Calculated properties

According to PBEsol on r²SCAN geometries, Ag migration by the vacancy mechanism in WSi2 in I4/mmm (on Si's site, paired with a vacancy of Si) (remark: not checked against measurements; may not be converged with the cell's size) has a solute–vacancy binding enthalpy at 0 K (positive when the pair is bound) of -0.27 eV.
According to RPBE//rev-vdW-DF2, RuF3 adsorbed on the Al-terminated RuAl(100) surface precovered with 9.3 Al atoms/nm² (1.07 nm² cell) (remark: the same calculation in rev-vdW-DF2 missed its lab check on clean surfaces; a bond is so stretched that an adsorbate may be little more than its pieces; an adsorbed state may be short-lived) has an E_ads (negative if bound) of -6.23 eV.
At the B2GP-PLYP-D3(BJ)//ωB97X-D3(BJ) level, the gas-phase dissociative ionization e⁻ + GePhCl3 → GeCl3⁺ + Ph + 2 e⁻ (remark: not checked against measurements) shows a 0 K thermochemical limit for the reaction of 12.32 eV.
According to r²SCAN, Y:ZrO2, monoclinic P21/c, with Y on 6.25% of cation sites, compensating V_O on 1.56% and uncompensated V_O on 1.56% of O sites (stress-free, one quasi-random Zr30Y2O62 cell) (remark: not checked against measurements) has a relative energy with respect to the ferroelectric Pca2_1 phase of -36.7 meV per formula unit.
At the HSE06 on r²SCAN geometries level, InGaZnO4 (R3m) with Sn on 25% of the In sites (3.1×10²¹ cm⁻³) (crystal with Ga and Zn in separate layers, periodic array of neutral dopants, at the undoped r2SCAN lattice, no spin-orbit coupling) (remark: this method missed its lab check) shows an optical band gap widening of the undoped host with the same number of electrons in the rigid-band model of 2.012 eV, a rigid-band electron optical effective mass of the undoped host at equal carrier density of 0.637 mₑ and an unscreened plasma frequency ħω_p (rigid-band model of the undoped host, same electron density) of 2.58 eV.
According to r²SCAN+rVV10, Ge-doped antipolar orthorhombic Pbca Hf0.5Zr0.5O2 with 6.25% of the cation sites occupied by Ge (clamped to the polar phase's (111) plane at -2% biaxial strain, in its own lowest orientation, one quasi-random Hf15Zr15Ge2O64 cell) (remark: not checked against measurements) has a pseudocubic lattice parameter, shortest axis of 4.974 Å, a middle pseudocubic lattice parameter of 5.017 Å and a largest of the three pseudocubic cell lengths of 5.199 Å.
According to rev-vdW-DF2, the reaction SiBrI3* → SiBrI2* + I* on Si-terminated hexagonal MoSi2(10-11) (remark: this method missed its lab check) has an Ea from the adsorbed reactant of 0.44 eV and an apparent activation barrier, referenced to the gas-phase reactant of -0.29 eV.
According to HSE06 on r²SCAN geometries, an In atom (bonded to 5 O at 2.06 to 2.23 Å) in InGaZnO4 in a low-density amorphous state at 5.24 g/cm³ (defect-free, quenched sample 4) (remark: such values missed their lab check, which had only other elements; a learned potential made the glass) has an indium-115 quadrupolar coupling C_Q of -164 MHz.
At the LAK + Landauer transport level, interstitial O at the asymmetric 77° grain boundary (9 -5 -4 -3)/(-3 8 -5 -7) in hcp Ru (site ranked 85 of 116 from the most stable by a learned potential, 1.09 solute atoms per nm²) (remark: the same calculation in r2SCAN missed its lab check on pure metals' clean boundaries; may depend on the cell's size) shows an added area-specific resistance vs. the undoped boundary of 0.127 fΩ m², an ASR (area-specific resistance) of 0.839 fΩ m², a mean electron reflection probability for incidence from the (9 -5 -4 -3) grain of 55.5 %, a mean electron reflection probability for incidence from the (-3 8 -5 -7) grain of 58.9 % and a conductance per area from the Landauer formula of 0.6818 ×10¹⁵ S/m².
At the GGA-PBEsol level, indium volume diffusion in crystalline fcc copper (remark: the same calculation in r2SCAN missed its lab check) shows an In_Cu–V_Cu pair migration barrier of 0.84 eV.
At the PW6B95-D3(BJ)//ωB97X-D3(BJ) level, the reactant complex of the gas-phase ligand exchange Nb(N(CH3)2)5 + AlH3 → NbH(N(CH3)2)4 + AlH2(N(CH3)2) (singlet) (remark: not checked against measurements) shows a H − H(separated reactants) at 298 K of -118.5 kJ/mol.
According to PBEsol (partly with r²SCAN force constants) + T-matrix and Boltzmann transport, a S_{O} center in wurtzite BeO (neutral, 1e20 defects/cm³, averaged over directions) (remark: the same calculation in r2SCAN missed its lab check) has a reduction in lattice thermal conductivity at 300 K of 41 % and an additional thermal resistivity at 300 K of 1.8 m K/kW.
According to r²SCAN on PBEsol geometries, a random distribution of ruthenium vacancies in RuSi in Pm-3m, cubic (6.1 per 100 lattice sites, or 12% of the Ru sites) has a N(EF) of 0.21 states/(eV atom).
According to ωB97M-V/SMD//B3LYP-D4 with no outer waters, the uncharged aqueous species [MoCl(OH)2(H2O)3] (octahedral, quartet) has a Mo–Cl Wiberg bond index of 0.56, a lowest Mo–OH WBI of 0.63, a Mo–OH Wiberg bond order (highest value) of 0.64, a lowest Mo–H2O bond order (Wiberg) of 0.25 and a maximum Mo–OH₂ Wiberg bond index of 0.27.
According to transition-state theory on ωB97M-V//r²SCAN+rVV10, (dimethylamino)trimethylsilane adsorbed on Si0.5Ge0.5(100)-(2×1), with one H on each dimer atom (1.22 nm² cell, gas at 10 Pa) (remark: not checked against measurements; one random arrangement of the alloy) has a log10 of the equilibrium fractional coverage by the intact molecule at 250 °C, ignoring reactions of -8.4.
At the DD-PBE0 on HSE06 geometries level, the (v_{Si} + O_{i}) complex in β-Si3N4 (charge +3, spin 1/2, about C1 symmetry, nucleus: Si with 4 N at 1.71 to 1.89 Å, 2.91 Å from the atom with the most spin) (remark: the isotropic part lacks core polarization) shows a ²⁹Si a_iso of -9.52 MHz and an axial spin-dipolar term b of the ²⁹Si A-tensor (A∥ = a_iso + 2b) of -2.20 MHz.
According to scalar-relativistic r²SCAN, a free pair of neutral cobalt and yttrium atoms (lowest electronic state found) has an E(next) − E(lowest) for the electron configurations found at R = 1.3 Å of 0.78 eV, an E(next) − E(lowest) for the electron configurations found at R = 1.4 Å of 0.76 eV, an E(next) − E(lowest) for the electron configurations found at R = 1.5 Å of 0.80 eV, an E(next) − E(lowest) for the electron configurations found at R = 1.6 Å of 0.87 eV and an E(next) − E(lowest) for the electron configurations found at R = 2 Å of 0.34 eV.
According to GGA-PBEsol, Si-site C at the commensurate B20 CoSi(001)/TiN(111) heterointerface, N-terminated on the TiN side (one solute atom per 1.15 nm², matched at 6:15 surface cells, rotated by 0°, TiN strained by 1.5% and -2.4%) (remark: not checked against measurements; an idealized interface, with no sites tried inside the TiN; the interface was relaxed in a higher electronic state; the solute relaxes over 1 Å off that site) has an E_seg at the most stable segregation site, relative to a substitutional site in bulk CoSi (negative if bound) of -1.47 eV.
At the CCSD(T)//PBE0-D3(BJ) level, the gas-phase reaction AlMe3(OMe2) → AlMe3 + Me2O shows a bond dissociation energy at 298 K (as an enthalpy) of 86.4 kJ/mol.
According to transition-state theory on optB88-vdW//r²SCAN+rVV10, the reaction MoCl5 → MoCl4* + Cl* at a full inhibitor layer of imidazole (bound by imidazole → C3H3N2* + ½ H2; 5.9 per nm²) on bare Mo(110) (1.54 nm² cell, gas at 10 Pa) (remark: not checked against measurements; each molecule is taken to wait as the bound ion; the adsorbed precursor is ionized, so this holds only at about one per cell; with estimated vibrations) has an Arrhenius activation energy of the reaction from the adsorbed state at 400 °C of 2.01 eV, a log10 of the first-order rate constant for reaction of the adsorbed species, in s⁻¹, at 400 °C of -3.1 and a log10 of the forward rate per site in s⁻¹ at 400 °C, ignoring the reverse reaction of -3.1.
At the HSE06-D3(BJ)//r²SCAN+rVV10 level, dichlorobis(cyclopentadienyl)hafnium adsorbed on a-SiO2 slab with 4.1 surface OH per nm² (1.45 nm² cell) (remark: not checked against measurements; one patch of a glass that a learned potential made; the reference surface relaxed to a lower form; the slab has a lower form) shows a molecular adsorption energy (negative if bound) of -1.51 eV.
According to optB88-vdW on rev-vdW-DF2 geometries, an ordered monolayer of the carboxylic acid C12H24O2 (R-COOH → RCOO* + H*, R = undecyl, H* on a surface anion) on pristine (101) face of TiO2 in the anatase structure (3.45 molecules per nm², 2 per cell) (remark: not checked against measurements) has a reaction energy per molecule relative to the uncoated surface and gas-phase molecules (negative = favorable) of -2.56 eV.
According to rev-vdW-DF2//r²SCAN+rVV10, SiH3(NiPr2) on clean α-Al2O3(0001) (coverage 0.73 per nm², reacted: split into SiC6H16N (on Al and O) and H (on Al), 1 Si-H bond opened) (remark: not checked against measurements; other products may be lower) has a reactive adsorption energy relative to the gas-phase molecule (negative = exothermic) of -1.97 eV.
At the ωB97M-V/SMD//B3LYP-D4 level, aqueous Si(NH2)3-N(CH3)SiH3 (before any attack on the bond shown by the dash) shows a Si-N Wiberg bond order (bond to the leaving group) of 0.72, an intrinsic atomic orbital partial charge on the central silicon atom of 1.73 e, an IAO charge q(N) of the leaving atom of -1.03 e, an E_HOMO of -8.872 eV and a LUMO energy level (E_LUMO, potentially a diffuse state) of 0.859 eV.